DFT results

formula, case, method, remark, ¹⁷O NMR quadrupolar coupling parameter C_Q [MHz]
amorphous InGaZnO₄, "O atom (bonded to 1 In, 1 Ga and 1 Zn; 2.74 Å from the defect) at an O vacancy (charge 0; the missing O was bonded to 2 In and 1 Zn; nearest metals In at 1.8 Å, In at 1.8 Å, Zn at 2.9 Å, Zn at 3.4 Å and Ga at 3.6 Å)", LAK on r2SCAN geometries, such values missed their lab check; a learned potential made the glass, -3.28